1. AcPO4 [P6222, #180]: r²SCAN formation enthalpy -3.3 eV per atom
2. Sc2(CN2)3 [C2/m, #12]: r²SCAN+rVV10 formation enthalpy -0.8 eV per atom
3. NaCu2S2 [P-3m1, #164]: PBEsol with the coupling to phonons electronic specific heat coefficient γ 9.34 mJ/(mol K²)
4. RhBe3 [P-3m1]: r²SCAN formation enthalpy -0.5 eV per atom
5. NH4Na2I3 [Imm2]: r²SCAN, of the electrons alone RI 1.732, birefringence 0.002
6. HoCuSnCl6 [R3, #146]: GGA-PBEsol highest longitudinal piezoelectric stress constant 0.62 C m⁻², highest longitudinal piezoelectric charge constant 31.2 pC/N, largest g_33 over all crystal orientations 217.7 mV m/N, maximum shear piezoelectric coefficient 27.2 pC/N, d_h 23.9 pC/N, maximum thickness-mode coupling k_t² for longitudinal bulk acoustic waves 11.2 %
7. Sb2S6O21 [P-1, #2]: r²SCAN+rVV10 formation enthalpy -1.3 eV per atom
8. KCu8Se8 [P-3m1, #164]: r²SCAN+rVV10 ρ_calc 5.74 g cm⁻³, cohesion energy 3.57 eV per atom, density of states at the Fermi level 0.63 per eV per atom